DFT results

## In5Ga3Bi8 (C2/m)
optB86b-vdW results
density of states within about 0.4 eV of the Fermi level: 0.616 states/eV per atom

## ordered CuAsSe0.5S0.5 (Pc, no. 7), using the Au2As2SeS cell parameters
rev-vdW-DF2 results
density of states within about 0.4 eV of the Fermi level: 0.280 states/eV per atom

## rubidium silver holmium fluoride (Rb2AgHoF6) (P4/mmm, no. 123)
DFT-PBEsol results
density of states within about 0.4 eV of the Fermi level: 0.499 states/eV per atom
spin polarisation near the Fermi level: -90.49 %
largest spin moment on one atom: 3.725 μB
energy relative to the I4/m order: 32.99 meV/atom

## platinum germanide (Pt3Ge) (I4/mcm, no. 140), P = 9 GPa
DFT-HSE06 results
remark: doubtful: the average over energy may be far from the value at the Fermi level itself, and can even change the other way
density of states within about 0.4 eV of the Fermi level: 0.207 states/eV per atom

## strontium iron chromium oxide (SrFeCr2O8) (P-3m1, no. 164), +1% axial strain in the [11-20] direction
DFT (LDA) results
density of states within about 0.4 eV of the Fermi level: 0.266 states/eV per atom
spin polarisation near the Fermi level: -98.41 %
largest spin moment on one atom: 3.494 μB

## ScHf3C2Te2 (P-3m1, no. 164), P-3m1 chemical order, 0% hetero-pairs
DFT-HSE06 results
density of states within about 0.4 eV of the Fermi level: 0.218 states/eV per atom

## tungsten telluride (W5Te8) (C2/m, no. 12)
LAK results
density of states within about 0.4 eV of the Fermi level: 0.462 states/eV per atom

## hafnium vanadium tin sulfide (HfVSn2S8) (P3m1, no. 156)
r2SCAN+D3(BJ) results
density of states within about 0.4 eV of the Fermi level: 0.234 states/eV per atom
spin polarisation near the Fermi level: 84.41 %
largest spin moment on one atom: 1.377 μB

## MnFe5CoGe (P2/m), +2% biaxial strain in the (100) plane
DFT-HSE06 results
density of states within about 0.4 eV of the Fermi level: 0.392 states/eV per atom
spin polarisation near the Fermi level: -43.50 %
largest spin moment on one atom: 3.695 μB

## Ga2B4N5As (P3m1, no. 156)
DFT (LDA) results
density of states within about 0.4 eV of the Fermi level: 0.134 states/eV per atom

## Cu3AsS3Se (Ama2, no. 40)
vdW-DF2 results
density of states within about 0.4 eV of the Fermi level: 0.266 states/eV per atom

## Hf2CN (P4/mmm)
r2SCAN-L results
density of states within about 0.4 eV of the Fermi level: 0.208 states/eV per atom
energy relative to the Pmm2 order: 0.096 meV/atom

## Ge3Si2C (P3m1, no. 156), P = 4 GPa
WC results
density of states within about 0.4 eV of the Fermi level: 0.135 states/eV per atom

## plutonium cobalt silicide (PuCo2Si2) (Fmmm, no. 69), uniaxial strain ∥ [100]: +2.25%, transverse dimensions constant
DFT-PBEsol results
density of states within about 0.4 eV of the Fermi level: 1.793 states/eV per atom
largest spin moment on one atom: 4.659 μB
energy relative to the unstrained cell: 6.840 meV/atom
uniaxial stress, positive in tension: 6.528 GPa

## hafnium gallium selenide (Hf4GaSe8) (F-43m, no. 216), using the Hf4GaS8 cell parameters
DFT (LDA) results
density of states within about 0.4 eV of the Fermi level: 0.372 states/eV per atom

## hafnium niobium sulfide (HfNbS4) (P-3m1, no. 164), +2.4% axial strain in the [1-100] direction
DFT-HSE06 results
density of states within about 0.4 eV of the Fermi level: 0.293 states/eV per atom

## La2SbSe (Imma, no. 74)
TM results
density of states within about 0.4 eV of the Fermi level: 0.441 states/eV per atom

## VRhPd6 (P4/mmm)
DFT-r2SCAN results
density of states within about 0.4 eV of the Fermi level: 1.221 states/eV per atom
shear modulus (Hill average): 75.53 GPa
Young's modulus (Hill average): 200.1 GPa
elastic constant C11: 321.8 GPa
elastic constant C12: 92.90 GPa
elastic constant C13: 159.8 GPa

## W-Mo-Ru-Co compound WMoRuCo5 (C2, no. 5), -2.4% axial strain in the [010] direction
r2SCAN+rVV10 results
density of states within about 0.4 eV of the Fermi level: 0.842 states/eV per atom

## Ti8P2Sb5As (Fmm2)
HISS results
density of states within about 0.4 eV of the Fermi level: 0.466 states/eV per atom

## nickel zinc silicide (Ni9ZnSi2) (P4/mmm, no. 123)
DFT-r2SCAN results
density of states within about 0.4 eV of the Fermi level: 0.939 states/eV per atom

## Hf-Ga compound Hf5Ga3 (P63/mcm, no. 193), +1.6% (0001) biaxial strain
DFT-r2SCAN results
density of states within about 0.4 eV of the Fermi level: 0.700 states/eV per atom
energy relative to the unstrained cell: 9.027 meV/atom
mean in-plane stress, positive in tension: 4.544 GPa

## Mn-Pt-Al compound Mn2PtAl3 (Pmmm, no. 47), moments alternating up-down-up-down
DFT-HSE06 results
density of states within about 0.4 eV of the Fermi level: 0.306 states/eV per atom
largest spin moment on one atom: 3.336 μB

## niobium tungsten sulfide (NbWS5) (P21/m, no. 11)
r2SCAN+rVV10 results
density of states within about 0.4 eV of the Fermi level: 0.142 states/eV per atom